Calculated properties

amorphous SiO2 with 4.1 OH/nm², reaction O-H* + MoOF4 → O-MoOF3* + HF, cell footprint 1.45 nm²
functional: r2SCAN+rVV10
remark: this method missed its lab check on barriers; one patch of a glass that a learned potential made; the slab has a lower form
reaction barrier from the adsorbed state: 0.47 eV
apparent barrier (transition state vs. separated reactants): -0.59 eV

Si(100)-(2×1), with one H on each dimer atom, reaction Si-H* + SiCl4 → Si-SiCl3* + HCl (ligand exchange on a hydrogen-ended surface), 1.18 nm² cell
functional: r2SCAN+rVV10
remark: not checked against measurements
energy barrier measured from the adsorbed state: 2.02 eV
apparent activation energy (TS relative to the separated reactants): 1.72 eV
reverse reaction barrier relative to the adsorbed product state: 1.43 eV
overall barrier height, largest energy difference between any state and a later, higher one, counting desorption: 2.02 eV